Simulation summary

formula; symmetry; case; method; remark; result
Li3 O8 Pd1 Ru3; R-3m; with the lattice vectors of Li3Fe3PdO8; DFT-PBEsol; -; "DOS spin polarization near E_F -51.45 %; highest spin moment of any atom 0.703 μ_B"
Au1 Fe3 La2 Si4; P-4m2; -; DFT (LDA); not the ground state; DOS spin polarization near E_F 17.92 %
ordered Hf0.5Ti0.5VO4; Cmm2; biaxially strained by +2% in the (010) plane, cell otherwise fixed; DFT-r2SCAN; -; "DOS spin polarization near E_F 99.96 %; highest spin moment of any atom 1.303 μ_B; strain energy per atom 26.68 meV atom⁻¹; mean in-plane normal stress in the tension-positive convention 11.39 GPa"
C2 Si2 Sn1 Ti1; P3m1; under 8 GPa; rSCAN; doubtful; DOS spin polarization near E_F 56.44 %